tetragonal ordered Mg0.5Zn0.5Cu3 (P4/mmm) (+1.6% biaxial strain in the (110) plane) was studied in PBEsol+D3, where its near-Fermi-level density of states (DOS, window half-width ≈ 0.2 eV) equals 0.299 states/eV per atom.